Simulation summary

| crystal | system | functional | remark | result |
|---|---|---|---|---|
| one Co atom on free-standing pristine graphene, at 2% biaxial tension | - | rev-vdW-DF2 on r²SCAN+rVV10 geometries | the same calculation in r2SCAN+rVV10 missed its lab check | adsorption energy at the most stable site, relative to the isolated atom (positive = bound) 1.12 eV; energy at the top of the pass-through barrier, relative to the atom far from the sheet 5.26 eV |
| gallium nitride | Ti interstitial, charge +1, spin 3/2, about C3v symmetry, nucleus: N with 4 Ga at 1.96 to 2.03 Å and 1 Ti at 2.38 Å, 2.38 Å from the atom with the most spin, mean of 3 alike | HSE | the ground state is unsure | nitrogen-14 hyperfine interaction tensor eigenvalue closest to zero 1.59 MHz; nitrogen-14 hyperfine interaction tensor eigenvalue with the middle absolute value 1.88 MHz; largest-magnitude principal value of the ¹⁴N hyperfine tensor 3.14 MHz; core-polarization contribution to the ¹⁴N isotropic hyperfine coupling constant -0.29 MHz |
| the gas-phase reaction Zr(NMe2)3(OCH2CF3) → Zr(NMe2)3 + OCH2CF3 | - | a collision-limit estimate on ωB97M(2)//PBE0-D3(BJ) | not checked against measurements | log10 of the upper limit to the high-pressure-limit rate constant (s⁻¹) at 200 °C -36.3; log10 of the upper limit to the high-pressure-limit rate constant (s⁻¹) at 300 °C -26.4; log10 of the upper limit to the high-pressure-limit rate constant (s⁻¹) at 400 °C -19.5 |
| amorphous indium gallium zinc oxide with an atomic ratio of In:Ga:Zn = 1:1:2 | O atom (bonded to 2 In and 2 Zn; 2.50 Å from the defect) at interstitial H (charge -1; as H on metal; nearest metals Zn at 1.7 Å, In at 1.9 Å, Zn at 2.3 Å, Zn at 2.9 Å and Ga at 3.1 Å) | HSE06 on r²SCAN geometries | such values missed their lab check; a learned potential made the glass; usually not the lowest form at this charge; includes a lasting rearrangement of the glass | nuclear quadrupole coupling constant C_Q of ¹⁷O -2.17 MHz |